With HISS, we obtain for S-site Br (Br_S) (site 7 of 7) in monoclinic Mo3S7TeV (space group Pm) (1 in 14) a density of electronic states g(E) within roughly 0.4 eV on either side of the Fermi level of 0.160 states/eV per atom. With r²SCAN+rVV10, we obtain for Co-site Bi (Bi_Co) in L21 Co2GaMn (1 in 16) a density of electronic states g(E) within roughly 0.4 eV on either side of the Fermi level of 0.614 states/eV per atom, a DOS spin polarization near E_F of 2.75 %, a total magnetization of the cell of 39.92 μ_B and a largest local magnetic moment (spin contribution) of 3.207 μ_B. With DFT (PBEsol), we obtain for monoclinic Ag2F8Sb (space group C2/m) a formation energy from the elements of -1.7 eV per atom. With DFT (PBEsol), we obtain for tetragonal C2NTi6 (space group P42/mnm) an elastic tensor component C33 of 411.5 GPa, an elastic tensor component C44 of 113.8 GPa, a Hill-averaged Poisson ratio of 0.252, a longitudinal wave speed c_L in a polycrystal of 8.761 km/s, a shear sound speed (polycrystalline) of 5.047 km/s and a Θ_D (elastic) of 717.7 K. With r2SCAN meta-GGA, we obtain for Mg-site Bi (Bi_Mg) in tetragonal Cs3H5Mg (space group I4/mcm) (1 in 4) (remark: doubtful: it includes the strain energy of another functional's geometry) a substitution energy E_sub of 2.9 eV. With r2SCAN meta-GGA, we obtain for the (010) surface plane of orthorhombic InLiMgO3 (space group Imm2) (10.7 Å film) an IP of 5.6 eV. With HISS+SOC, we obtain for the (100) surface plane of orthorhombic BaMgS2 (space group Pnma) (14.3 Å film) a calculated smallest direct gap of 2.350 eV. With PBEsol+SOC, we obtain for a thin (101)-oriented layer of As2EuRu2 (about 8 Å thick, with Sb for the outermost As) a density of electronic states g(E) within roughly 0.2 eV on either side of the Fermi level of 1.550 states/eV per atom, a largest local magnetic moment (spin contribution) of 6.456 μ_B and a largest single-atom μ_orb (magnitude) of 0.434 μ_B. With r2SCAN meta-GGA, we obtain for the (11-20) surface plane of hexagonal CN3Ta4 (space group P-6m2) (7.4 Å film) a workfunction of 4.6 eV. Calculations on YPt2Pd (space group P4/mmm) with HSE06 hybrid DFT yield a density of electronic states g(E) within roughly 0.4 eV on either side of the Fermi level of 0.449 states/eV per atom. With r2SCAN meta-GGA, we obtain for Ti-site Y (Y_Ti) in half-Heusler GePtTi (space group F-43m) (1 in 8) a length of lattice vector a of 6.008 angstrom, a ⟨d⟩ from the doped site to its 4 NNs of 2.721 angstrom and a ΔV/V (per-atom volumes) of 2.980 %. With DFT (PBEsol), we obtain for Cu-site Fe (Fe_Cu) in tetragonal CuHf4Zn (space group P4/mmm) (1 in 4) a density of electronic states g(E) within roughly 0.4 eV on either side of the Fermi level of 0.694 states/eV per atom, a DOS spin polarization near E_F of -0.17 %, a total magnetization of the cell of 0.306 μ_B and a largest local magnetic moment (spin contribution) of 0.482 μ_B. Calculations on cubic F6NaRb2Ru (space group Fm-3m) with DFT (PBEsol) yield a magnetization M of 0.1 μ_B/atom. With BLYP, we obtain for the (110) surface plane of cubic Ba2O6SeSr (space group Fm-3m) (11.8 Å film) a conduction band minimum below the vacuum level of 1.9 eV. With optB88-vdW, we obtain for the (11-20) surface plane of hexagonal CuLuSi (space group P63/mmc) (6.1 Å film) a workfunction of 4.4 eV. With PET-OMat-S (machine-learned potential), we obtain for the (001) surface plane of orthorhombic InPdSr (space group Pnma) (8.5 Å film) a surface energy per unit area of 0.7 J/m2.